Computed values

crystal  system  theory  remark  result
amorphous Ga-Zn oxide (Ga:Zn = 5:1)  O atom (bonded to 3 Ga; 3.62 Å from the defect) at interstitial H (charge -1; as a hydroxyl; nearest metals Ga at 2.5 Å, Ga at 2.5 Å, Ga at 2.5 Å, Zn at 2.6 Å and Ga at 3.2 Å)  HSE06 on r²SCAN geometries  such values missed their lab check; a learned potential made the glass; metals trap two of the electrons  oxygen-17 quadrupolar coupling C_Q 6.36 MHz
amorphous multicomponent oxide with In, Ga and Zn cations in a mole ratio of 3:2:1  O atom (bonded to 1 In, 1 Ga and 1 Zn; 3.90 Å from the defect) at interstitial H (charge +1; as a hydroxyl; nearest metals In at 2.4 Å, In at 2.6 Å, Ga at 3.0 Å, In at 3.1 Å and In at 3.3 Å)  LAK on r²SCAN geometries  such values missed their lab check; a learned potential made the glass  oxygen-17 quadrupolar coupling C_Q 4.15 MHz
amorphous multicomponent oxide with In, Ga and Zn cations in a mole ratio of 1:4:1  O atom (bonded to 2 Ga and 1 Zn; 2.87 Å from the defect) at an O vacancy (charge 0; the missing O was bonded to 1 Ga and 2 Zn; nearest metals Zn at 1.5 Å, Ga at 1.7 Å, Zn at 1.9 Å, Ga at 3.2 Å and In at 3.6 Å)  LAK on r²SCAN geometries  such values missed their lab check; a learned potential made the glass; includes a lasting rearrangement of the glass  oxygen-17 quadrupolar coupling C_Q 4.35 MHz
amorphous InGaO_x (In/Ga = 1/2)  O atom (bonded to 1 In and 3 Ga at 1.86 to 2.27 Å), defect-free, melt-quenched sample 4  r²SCAN with semicore states  such values missed their lab check; a learned potential made the glass  oxygen-17 quadrupolar coupling C_Q 3.14 MHz
amorphous multicomponent oxide with In, Ga and Zn cations in a mole ratio of 2:1:3  O atom (bonded to 3 In and 1 Zn; 3.04 Å from the defect) at an O vacancy holding one H (charge +1; as H on metal; the missing O was bonded to 2 In, 1 Ga and 1 Zn; nearest metals Ga at 1.7 Å, In at 2.2 Å, In at 2.5 Å, Zn at 2.5 Å and Ga at 3.2 Å)  r²SCAN  such values missed their lab check; a learned potential made the glass  oxygen-17 quadrupolar coupling C_Q 2.80 MHz; ηQ 0.46
In2O3 in the amorphous phase  O atom (bonded to 3 In; 3.78 Å from the defect) at an O vacancy holding two H (charge +2; as one H on metal and a hydroxyl; the missing O was bonded to 4 In; nearest metals In at 2.0 Å, In at 2.3 Å, In at 2.4 Å, In at 2.9 Å and In at 4.0 Å)  LAK on r²SCAN geometries  such values missed their lab check; a learned potential made the glass  oxygen-17 quadrupolar coupling C_Q 3.80 MHz
amorphous GaZnO_x (Ga/Zn = 1/2)  O atom (bonded to 1 Ga and 2 Zn at 1.84 to 1.89 Å), defect-free, melt-quenched sample 7  r²SCAN with semicore states  such values missed their lab check; a learned potential made the glass  oxygen-17 quadrupolar coupling C_Q 4.57 MHz
amorphous multicomponent oxide with In, Ga and Zn cations in a mole ratio of 5:1:6  O atom (bonded to 2 In and 2 Zn; 3.95 Å from the defect) at interstitial H (charge -1; as H on metal; nearest metals In at 1.8 Å, In at 1.9 Å, In at 2.8 Å, Ga at 3.1 Å and In at 3.5 Å)  LAK on r²SCAN geometries  such values missed their lab check; a learned potential made the glass; usually not the lowest form at this charge; includes a lasting rearrangement of the glass; the sign means little, as η is near 1  oxygen-17 quadrupolar coupling C_Q 2.40 MHz